Simulation summary

HSE06 hybrid DFT predicts that Sr<sub>2</sub>NiI (space group P2<sub>1</sub>/m, monoclinic) (remark: doubtful: it includes the strain energy of another functional's geometry) has a ΔH<sub>f</sub> of -0.70 eV/atom.
vdW-DF predicts that SrCuMnGe<sub>2</sub> (space group I-4m2, tetragonal) (remark: doubtful: it includes the strain energy of another functional's geometry) has a ΔH<sub>f</sub> of -0.31 eV/atom.